Simulation summary

According to optB88-vdW//rev-vdW-DF2, the reaction CH3NH* → CH3* + NH* on Co/Si-terminated CoSi(100) (remark: the same calculation in rev-vdW-DF2 missed its lab check) has an activation barrier from the adsorbed reactant of 1.85 eV.

According to rev-vdW-DF2, the reaction Si(CH3)3(OC(CF3)(CHC(CF3)(O)))* → hfac* + Si(CH3)3* on Cu(111) (hfac: hexafluoroacetylacetonate) has a Si-O distance in the transition state (breaking bond) of 2.22 Å, a magnitude of the transition state's imaginary frequency (rigid slab) of 180 cm-1, a net Bader charge on the adsorbate in the transition state of -1.01 e and a zero-point correction to the forward barrier of -0.04 eV.

According to r2SCAN, an O atom (bonded to 1 In, 1 Ga and 1 Zn; 3.07 Å from the defect) at an O vacancy holding two H (charge +2; as one H on metal and a hydroxyl; the missing O was bonded to 1 In, 1 Ga and 2 Zn; nearest metals Ga at 1.9 Å, Zn at 2.0 Å, Zn at 2.2 Å, In at 3.1 Å and Ga at 3.5 Å) in amorphous InGaZnO_x (In/Ga/Zn molar ratio 1/3/6) (remark: not checked against measurements; a learned potential made the glass; without the cell's charged background, about 0.2 eV higher per unit of positive charge; with the core hole its sign may differ) has an initial-state O 1s binding-energy shift (relative to its element's mean in the defect-free film) of 0.10 eV and an initial-state O 1s binding-energy shift (relative to the same atom without the defect) of 0.12 eV.

According to r2SCAN+rVV10, CH₂(ads) on TiN(111) with NH termination, one NH on every next nitrogen lattice site (coverage 1.08 per nm², intact) (remark: an idealized termination; at best metastable, as a reacted form is lower in r2SCAN+rVV10) has a shortest bond from adsorbate C to surface Ti of 2.13 Å, a shortest bond from adsorbate C to surface N of 1.42 Å and a largest change in C-H bond length on adsorption of 0.016 Å.

At the r2SCAN+rVV10 on rev-vdW-DF2 geometries level, lone magnesium atom on a free-standing one-layer 1H-TaS₂ membrane with one missing S atom in the top face (remark: not checked against measurements; noisy, as this method makes the sheet falsely magnetic) shows a barrier to pass through the sheet from where it lands (from above) of 2.63 eV and a barrier to pass through the sheet from where it lands (from below) of 2.42 eV.

At the ωB97M-V//ωB97X-D3(BJ) level, the gas-phase dissociative ionization e⁻ + AsH(vinyl) → AsH⁺ + C2H3 + 2 e⁻ (remark: not checked against measurements) shows a thermochemical threshold energy at 0 K of 12.45 eV.

At the ωB97M-V//ωB97X-D3(BJ) level, NH₂⁻ formation from SiF₂(NH₂)₂ by gas-phase DEA with loss of neutral SiF₂(NH₂) (remark: not checked against measurements) shows a thermochemical threshold energy at 0 K of 4.43 eV.

At the r2SCAN ΔSCF level, an In atom (with a share of the trapped electrons; neighbours O at 2.13, 2.16, 2.20 and 2.32 Å; nearest metal Ga at 3.11 Å; 1.41 Å from the defect) at an O vacancy (charge 0; the missing O was bonded to 3 In and 1 Zn; nearest metals In at 1.4 Å, In at 2.0 Å, In at 2.7 Å, Zn at 2.7 Å and Ga at 3.1 Å) in amorphous InGaZnO₄ quenched at 3 K/ps (remark: not checked against measurements; a learned potential made the glass; it may ionize in a larger cell) shows a core-level In 3d binding-energy shift (relative to its element's mean in the defect-free film) of -0.81 eV.

According to LAK on r2SCAN geometries, an O atom (bonded to 3 In and 1 Ga; 3.79 Å from the defect) at an O vacancy holding two H (charge +2; as one H on metal and a hydroxyl; the missing O was bonded to 3 In and 1 Zn; nearest metals Zn at 1.8 Å, In at 2.1 Å, In at 2.4 Å, In at 2.4 Å and Ga at 3.8 Å) in amorphous InGaZnO_x (In/Ga/Zn molar ratio 2/1/1) (remark: such values missed their lab check; a learned potential made the glass; the sign means little, as η is near 1) has a quadrupole coupling C_Q of ¹⁷O of 1.26 MHz.

According to r2SCAN ΔSCF, C_{O}–C_{O} in monoclinic ZrO₂ [P2₁/c] (charge +2, on the O site with 3 Zr at 2.05 to 2.16 Å, atom: C with 1 C at 1.25 Å and 3 Zr at 2.36 to 2.75 Å, part of the defect) (remark: such values missed their lab check; less sure, as charge may have moved towards the hole) has a core-level C 1s binding-energy shift (relative to interstitial C at charge +4) of -7.93 eV and a final-state (screening) part of the C 1s shift (relative to interstitial C at charge +4) of -0.94 eV.

According to harmonic transition-state theory on RPBE//rev-vdW-DF2, SiF₃I* → SiF₃* + I* on the Si-terminated Mo₃Si(110) surface (remark: the reactant is unbound in this method, so this means little) has a log10 of the forward rate constant in s⁻¹ (200 °C) of 9.5, a log10 of the forward rate constant in s⁻¹ (300 °C) of 10.0 and a log10 of the forward rate constant in s⁻¹ (400 °C) of 10.4.

At the r2SCAN on HSE06 geometries level, V_{Al}–C_{N} in w-AlN (charge -1, spin 1/2, about Cs symmetry, nucleus: N with 3 Al at 1.87 to 1.89 Å, with the most spin) (remark: this charge is never the stable one; in a test radical the isotropic part was over 25% off the all-electron value) shows an isotropic ¹⁴N hyperfine coupling a of 50.1 MHz and an axial ¹⁴N hyperfine coupling b (A∥ = a + 2b) of 34.4 MHz.

According to r2SCAN, an O atom (bonded to 2 Ga and 1 Zn; to 1 In, 2 Ga and 1 Zn without the defect; 3.96 Å from the defect) at interstitial H (charge -1; as a hydroxyl; nearest metals Zn at 2.3 Å, Zn at 2.4 Å, In at 2.5 Å, Zn at 2.8 Å and Zn at 3.1 Å) in amorphous InGaZnO_x (In/Ga/Zn molar ratio 1/1/2) (remark: not checked against measurements; a learned potential made the glass; metals trap two of the electrons, and in HSE06 such forms are almost never as stable as charge +1; without the cell's charged background, about 0.2 eV higher per unit of positive charge; with the core hole its sign may differ) has an initial-state O 1s binding-energy shift (relative to its element's mean in the defect-free film) of 0.23 eV and an initial-state O 1s binding-energy shift (relative to the same atom without the defect) of -0.36 eV.

According to PBEsol + SOC + Landauer transport, the metal-to-metal interface of bcc W(110) with an interfacial B dose of 12.3 × 10¹⁴ at/cm² (listed from the bottom up, close-packed rows parallel) (remark: the same calculation in r2SCAN missed its lab check on sharp joins of pure metals; an idealized interface) has a specific resistance of 1.35 fΩ m², a mean electron reflection probability of 50.2 % and a Landauer conductance per area of 0.3720 ×10¹⁵ S/m².

At the PW6B95-D3(BJ)//ωB97X-D3(BJ) (ωB97X-V for some structures) level, the reactant complex of the gas-phase oxidative addition MoCp(CO)(NO) + Si2H6 → Mo(SiH3)2Cp(CO)(NO) (singlet) (remark: not checked against measurements) shows an enthalpy at 298 K relative to the separated reactants of -156.7 kJ/mol.

According to B2GP-PLYP-D3(BJ)//ωB97X-D3(BJ), the electron-attachment-induced cleavage of vapor-phase MoCl₄(OH) into neutral MoCl₃(OH) and the atomic chlorine anion (remark: not checked against measurements) has a thermochemical threshold energy at 0 K of -1.16 eV.

According to PBEsol + Boltzmann transport with electron-phonon scattering, Heusler InNi₂Mg (remark: the same calculation in r2SCAN missed its lab check on Hall coefficients for a constant mean free path; the functionals disagree on the Hall coefficient's sign) has an ordinary weak-field Hall coefficient at 295 K (negative if electron-like) of -0.233 ×10⁻¹⁰ m³/C and a phonon-limited Hall mobility at 295 K of 3.8 cm²/(V s).

According to transition-state theory on rev-vdW-DF2//r2SCAN+rVV10, the etch step (*Si)SiF3 + HF(g) → *SiH + SiF4(g) (HF breaking the last Si-Si back bond; once the site has reacted with 2 F2) on Si(111):F with one F per top Si (1.15 nm² cell) (remark: r2SCAN+rVV10 missed its lab check on barriers; a lower path may exist; an adsorbed atom starts beneath the surface) has a log10 of the rate of crossing the barrier in s⁻¹ (from the gas at 1 Torr, per free site, 25 °C) of -19.0, a log10 of the rate of crossing the barrier in s⁻¹ (from the gas at 1 Torr, per free site, 250 °C) of -9.7, a log10 of the rate of crossing the barrier in s⁻¹ (from the gas at 1 Torr, per free site, 600 °C) of -4.7 and a log10 of the rate constant of crossing the barrier in s⁻¹ (from the adsorbed state, 25 °C) of -11.2.

At the HSE06-D3(BJ)//r2SCAN+rVV10 level, the reaction GeCl2(g) + H* → GeHCl2* (insertion in a surface bond) at a surface Ge atom next to Ge on hydrogen-terminated Si(001)-2×1 surface (2.36 nm² cell) (remark: its k-points omit Γ, so the gap may be too wide) shows a calculated gap of the thin slab with its surface states (before the step) of 2.42 eV, a highest occupied level of the slab (before the step, relative to vacuum) of -5.61 eV, a lowest unoccupied level of the slab (before the step, relative to vacuum) of -3.19 eV, a calculated gap of the thin slab with its surface states (at the transition state) of 1.88 eV and a calculated gap of the thin slab with its surface states (with the products adsorbed) of 2.42 eV.

At the HSE06 level, Hᵢ–Nb_{Mo} in molybdenite (MoS₂) [P6₃/mmc] (2H polytype, at the measured lattice, charge 0, Cs symmetry, local vibrational mode: the 2nd highest of 3, a bend or wag of H across its bond to S) (remark: the structure may be metastable in r2SCAN) shows a harmonic wavenumber of 569 cm-1.

At the rev-vdW-DF2 level, TiBr₃* → TiBr₂* + Br* on the Al-terminated Al₃Ti(110) surface (remark: this method missed its lab check; the program warned about an electronic state; no saddle was found on the path) shows an energy of the proposed path's top above the adsorbed reactant of 0.27 eV.

At the PBEsol on r2SCAN+rVV10 geometries level, Ga-doped CaTiO₃ perovskite with 1 Ga on Ti sites and 1 interstitial hydrogen per 8 f.u. (lowest arrangement found, stress-free, space group P1, pseudocubic axes a ≤ b ≤ c) (remark: this method missed its lab check) shows an optical permittivity along a of 5.81, an optical permittivity along b of 5.85 and an optical permittivity along c of 5.76.

According to r2SCAN+rVV10, the reaction O-H* + (O)2Si(OEt)2* → (O)3Si(OEt)* + EtOH (later ligand exchange; following O-H* + Si(OEt)4 → O-Si(OEt)3* + EtOH and then O-H* + O-Si(OEt)3* → (O)2Si(OEt)2* + EtOH; the grafted Si is bonded to two O of the surface) on non-crystalline SiO₂ with 4.1 surface OH per nm² (1.45 nm² cell) (remark: one patch of a glass that a learned potential made) has a zero-point correction to the activation barrier of -0.04 eV.

At the rev-vdW-DF2 level, the reaction CH₃OH* + Br* → CH₃O* + HBr* on the Mo(321) surface shows a O-H distance in the transition state (breaking bond) of 1.77 Å, a H-Br distance in the transition state (forming bond) of 1.53 Å, a magnitude of the transition state's imaginary frequency (rigid slab) of 81 cm-1, a net Bader charge on the adsorbate in the transition state of -0.64 e and a zero-point correction to the forward barrier of -0.15 eV.

At the ωB97X-D3(BJ) level, RhH(CO)₄ + HCl → RhCl(CO)₄ + H₂ (gas-phase protonolysis) shows a Rh-H distance (reacting bond in the first reactant) of 1.58 Å, a Rh-H Mayer bond order (reacting bond in the first reactant) of 0.78, a Hirshfeld charge on the Rh in the first reactant of 0.16 e, a H-Cl distance (reacting bond in the second reactant) of 1.28 Å and a H-Cl Mayer bond order (reacting bond in the second reactant) of 0.99.

At the HSE06 on r2SCAN geometries (VASP) level, vanadium substituting for silicon at a double Shockley-type stacking fault on (0001), (6,2) in Zhdanov notation, in SiC [P6₃mc] (4H polytype, Zhdanov numbers counted towards the Si face, charge +1, relative to its cubic site in the bulk on the polar fault's lower-energy side) (remark: not checked against measurements; uncertain by about 0.01 eV from the potential step across the fault) shows a site energy (0.9 Å from the fault's middle towards the anion face, in cubic stacking) of 0.070 eV, a site energy (1.6 Å from the fault's middle towards the cation face, in cubic stacking) of 0.134 eV and a site energy (3.5 Å from the fault's middle towards the anion face, in cubic stacking) of 0.022 eV.

According to r2SCAN ΔSCF on r2SCAN+rVV10 geometries, a C atom (in C14H17Ru; bonded to 3 C and Ru; C-C 1.44 to 1.50 Å, C-Ru 2.18 Å) of the adsorbed product of the step Ru(EtCp)2 → C14H17Ru* + H* (Ru(EtCp)2 dissociates at a C-H bond of an ethyl's CH3) on bare Ru(0001) (coverage 0.99 per nm²) (remark: not checked against measurements; the product may have lower forms) has a core-level C 1s binding-energy shift (relative to C bonded to 3 C and Ru in gaseous Ru(EtCp)2, after adding the adsorbate-free surface's work function) of 0.45 eV, an initial-state part of the C 1s shift (relative to C bonded to 3 C and Ru in gaseous Ru(EtCp)2, after adding the adsorbate-free surface's work function) of 2.57 eV and a final-state (screening) part of the C 1s shift (relative to C bonded to 3 C and Ru in gaseous Ru(EtCp)2, after adding the adsorbate-free surface's work function) of -2.12 eV.

At the PBEsol on r2SCAN geometries level, Au substituting for Rh at the (111) coherent twin boundary in Rh [Fm3̄m] (remark: not checked against measurements) shows a segregation energy (on the site nearest the fault plane, negative if bound) of -0.015 eV.

According to r2SCAN+rVV10, an Sc_Hf–V_O pair at the 180° domain wall lying in the (010) plane of the polar o-phase (Pca2₁) of Hf₀.₅Zr₀.₅O₂ (with the tetragonal pattern reversed and the polar layers in register, which is locally Pbca, cations ordered in planes that alternate along c, charge +1, defect at (0, 0, 0) and (0.25, -0.25, 0.25) of the non-polar parent's cell, 3-fold O site, one defect per 53 Å² of wall) has a shortest bond of Sc (at its best place at the wall) of 2.00 Å, a Bader charge of Sc (at its best place at the wall) of 2.11 e, a shortest bond of Sc (in its preferred domain) of 2.00 Å and a Bader charge of Sc (in its preferred domain) of 2.11 e.

At the rev-vdW-DF2 level, the surface-bound F atom on a slab of RhAl(110) with Al and Rh in the top layer (1.3 F atoms/nm², most stable site) (remark: this method missed its lab check on pure metals; has an imaginary mode, so a lower structure may lie near) shows an adsorption energy (F taken from gaseous HF minus ½ H2, negative if exothermic) of -0.89 eV.

At the HSE06 level, missing oxygen atom in amorphous In-Ga-Zn oxide with In, Ga and Zn in the atomic ratio 1:4:1 (174-atom sample no. 2) (remark: a learned potential made the glass; not checked against measurements; the RPA puts such levels lower in energy) shows a transition level below conduction band (+2/0, between each charge's most stable site) of 0.11 eV.

According to r2SCAN, an O atom (bonded to 2 In and 2 Zn; 3.26 Å from the defect) at an O vacancy (charge +2; the missing O was bonded to 3 In and 1 Ga; nearest metals Ga at 1.6 Å, In at 2.1 Å, In at 2.5 Å, In at 2.8 Å and In at 3.3 Å) in amorphous InGaZnO_x (In/Ga/Zn molar ratio 4/1/1) (remark: not checked against measurements; a learned potential made the glass; without the cell's charged background, about 0.2 eV higher per unit of positive charge; with the core hole its sign may differ) has an initial-state O 1s binding-energy shift (relative to its element's mean in the defect-free film) of -0.25 eV and an initial-state O 1s binding-energy shift (relative to the same atom without the defect) of -0.14 eV.